Simulation summary

Q: What does transition-state theory on r²SCAN+rVV10 give for the reaction N-H* + SiMe2(C2H4CF3)(NMe2) → N-SiMe2(C2H4CF3)* + HNMe2 (SiMe2(C2H4CF3)(NMe2) = (dimethylamino)dimethyl(3,3,3-trifluoropropyl)silane) on amorphous Si3N4 with 4.3 NH2 and 4.3 NH per nm² (1.16 nm² cell, gas at 10 Pa) (remark: this method missed its lab check on sticking probabilities; its edge-sharing tetrahedra may be unusually reactive; one patch of a glass that a learned potential made; the slab has a lower form)?
A: The log10 of the net rate per site in s⁻¹, ignoring competing reactions (150 °C) is -10.7, the log10 of the net rate per site in s⁻¹, ignoring competing reactions (250 °C) is -9.4, the log10 of the net rate per site in s⁻¹, ignoring competing reactions (350 °C) is -8.5 and the log10 of the net rate per site in s⁻¹, ignoring competing reactions (450 °C) is -7.8.